Computed values

* Ca4Cu in Pm-3m, #221, neutral Ca-site vacancy (12-fold site), 40-atom supercell, Cu-rich conditions: DFT-PBEsol defect formation enthalpy ΔHf 0.81 eV
* PdNi3B2 in Fmm2, neutral Pd vacancy, 36-atom cell, from the pure elements: r²SCAN-L (remark: doubtful: it includes the strain energy of another functional's geometry) defect formation enthalpy ΔHf 0.52 eV